Calculated properties

BNi [Cmcm], Se_B, sublattice concentration 1/12 by r2SCAN+rVV10 -> substitution energy 4.52 eV
Al6ScTi [P4/mmm], Si_Al (next to 8 Al, 2 Sc and 2 Ti), sublattice concentration 1/24 by HSE -> substitution energy 0.50 eV
S2Sb, Te_S (next to 1 Sb) in a sheet, sublattice concentration 1/20 by HSE (remark: doubtful: the cells may differ in a second way, such as a distortion that only some of them made, so their differences needn't come from the stated change) -> substitution energy 0.32 eV
Cu2Se3SnTeZn [Cm], In_Zn, sublattice concentration 1/4 by GGA-PBEsol -> substitution energy 0.52 eV